Simulation summary

| formula | symmetry | system | observed | method | result |
|---|---|---|---|---|---|
| monoclinic BaGa₂Ge₂O₈ | P2₁/c, no. 14 | substitutional N impurity at the O site (N_O), crystallographic site 4e, x/a = 0.01, y/b = 0.08, z/c = 0.3 | - | HSE06 hybrid DFT | (+3/+2) CTL above the VBM 1.27 eV; (+3/+2) CTL below the CBM 4.05 eV; (0/−1) CTL above the VBM 3.26 eV; (0/−1) CTL below the CBM 2.06 eV |
| Bi-IV | Cmce | (100) surface, ending in Bi over 2 Bi | Bi (phase not stated): mean surface energy = 0.55 J/m² (523 K, approximate value) | r2SCAN+rVV10 | surface energy 0.48 J m-2 |
| MgIn3 | Pm-3m | In and Mg on each other's sites, charge: 0 | - | r2SCAN meta-GGA | formation energy of a pair of neighbouring anti-site defects 0.17 eV |
| tetragonal Ga₂GeTe | I4̄2d, no. 122 | (110) facet, top layer Ga, then GeTe, from the bulk band edges | - | r2SCAN+rVV10 | E_vac − E_CBM 4.02 eV |